Compound & Space group & Method & Result \\
\hline
tetragonal Ti3Si2 & P4/mbm & r²SCAN & ρ 4.38 g cm⁻³; formation energy ΔE_cp relative to the most competing phases 13 meV/atom; energy of cohesion 5.47 eV per atom; density of states at the Fermi energy 0.75 per eV per atom \\
hexagonal IrRu3 & P63/mmc & r²SCAN & ρ 15.06 g cm⁻³; formation energy ΔE_cp relative to the most competing phases -10 meV/atom; energy of cohesion 6.56 eV per atom; density of states at the Fermi energy 0.74 per eV per atom \\
CaPbMg14Te16 & Pmm2 & r²SCAN & ρ 3.88 g cm⁻³; formation energy ΔE_cp relative to the most competing phases 48 meV/atom; energy of cohesion 3.07 eV per atom \\
tetragonal WCo2MgSr6O14 & P4/n & r2SCAN+U & ρ 5.79 g cm⁻³; formation energy ΔE_cp relative to the most competing phases 32 meV/atom; density of states at the Fermi energy 0.04 per eV per atom \\
rhombohedral Zn7Mg6TlTe7Se7 & R3 & r²SCAN & ρ 4.74 g cm⁻³; formation energy ΔE_cp relative to the most competing phases 60 meV/atom; energy of cohesion 2.90 eV per atom \\
orthorhombic Tl2GdCa & Amm2 & r²SCAN & ρ 8.57 g cm⁻³; formation energy ΔE_cp relative to the most competing phases 56 meV/atom; energy of cohesion 3.02 eV per atom; density of states at the Fermi energy 0.50 per eV per atom \\
triclinic Sr2BaGe3O9 & P-1 & r²SCAN & ρ 4.81 g cm⁻³; formation energy ΔE_cp relative to the most competing phases -11 meV/atom; energy of cohesion 5.35 eV per atom \\
tetragonal ScCuSr2O3Se & P4/nmm & r²SCAN & ρ 5.24 g cm⁻³; energy of cohesion 5.51 eV per atom \\